Simulation summary

compound	space group	method	result
GaUI4	C2/m	r2SCAN+rVV10 shifted to the HSE06 gap	static refractive index n(0) 2.20; clamped-ion dielectric permittivity ε(∞) 4.84; n at 589 nm 2.22; Δn (long-wavelength limit) 0.133; birefringence value (Δn) at λ = 589 nm 0.203; direct absorption edge (α = 1 μm⁻¹) 1.80 eV
NaHfO(PO4)	C2/c	r2SCAN shifted to the HSE06 gap	static refractive index n(0) 1.71; clamped-ion dielectric permittivity ε(∞) 2.94; n at 589 nm 1.73; Δn (long-wavelength limit) 0.120; birefringence value (Δn) at λ = 589 nm 0.129; Abbe coefficient 55
KDy(C2O4)(SO4)·H2O	P21/c	r2SCAN+rVV10 shifted to the HSE06 gap	static refractive index n(0) 1.64; clamped-ion dielectric permittivity ε(∞) 2.70; n at 589 nm 1.66; Δn (long-wavelength limit) 0.041; birefringence value (Δn) at λ = 589 nm 0.047; Abbe coefficient 58
Fe2(C2O4)(HPO4)2·4H2O	P21/c	r2SCAN+U+rVV10 shifted to the HSE06 gap	static refractive index n(0) 1.67; clamped-ion dielectric permittivity ε(∞) 2.78; n at 589 nm 1.70; Δn (long-wavelength limit) 0.066; birefringence value (Δn) at λ = 589 nm 0.078; Abbe coefficient 27
Mn2GaCr3Se8	R-3m, No. 166	r2SCAN shifted to the HSE06 gap	static refractive index n(0) 3.04; clamped-ion dielectric permittivity ε(∞) 9.23; n at 589 nm 3.82; Δn (long-wavelength limit) 0.043; birefringence value (Δn) at λ = 589 nm 0.152; direct absorption edge (α = 1 μm⁻¹) 1.16 eV
NaBiMoO4(SO4)	I-4	r2SCAN shifted to the HSE06 gap + SOC	static refractive index n(0) 2.08; clamped-ion dielectric permittivity ε(∞) 4.33; n at 589 nm 2.15; Δn (long-wavelength limit) 0.013; birefringence value (Δn) at λ = 589 nm 0.012; Abbe coefficient 21
Ca2V3O8	P6_3, No. 173	r2SCAN+U shifted to the HSE06 gap	static refractive index n(0) 2.09; clamped-ion dielectric permittivity ε(∞) 4.37; n at 589 nm 2.17; Δn (long-wavelength limit) 0.182; birefringence value (Δn) at λ = 589 nm 0.218; Abbe coefficient 18
AlIrF6	R-3, No. 148	r2SCAN shifted to the HSE06 gap + SOC	static refractive index n(0) 1.59; clamped-ion dielectric permittivity ε(∞) 2.52; n at 589 nm 1.60; Δn (long-wavelength limit) 0.008; birefringence value (Δn) at λ = 589 nm 0.010; Abbe coefficient 64